Calculated properties

- BaRhPt2Ga4 (R-3m), (10-10) surface, 4.9 Å film: DFT-r2SCAN mean distance to the nearest neighbour 2.567 Å, distance between the film's outermost nuclei 5.181 Å, shortest distance between two atoms 2.404 Å
- Pd<sub>2</sub>Pt<sub>7</sub>AuAg (Cm, monoclinic): DFT (LDA) (remark: doubtful: it includes the strain energy of another functional's geometry) energy of mixing from Pd2Au8Ag and Pd2Pt8Ag in the C2/m structure 26.85 meV/atom
- Cd<sub>4</sub>HgSeTe<sub>4</sub> (Cm, monoclinic), vanadium substitutional on Cd (site 4 of 4), 1 of 12 replaced: DFT-PBEsol (remark: doubtful: the moment doesn't fit the electron count, so bands are partly filled on this k-mesh) net spin moment of the cell 2.778 μB, largest spin moment on one atom 2.377 μB
- SrMg5In6, (010) film, about 7 Å thick ({110} on the underlying tetragonal axes), with Ga for the outermost In: DFT-HSE06 (remark: doubtful) density of states within about 0.2 eV of the Fermi level 0.409 states/eV per atom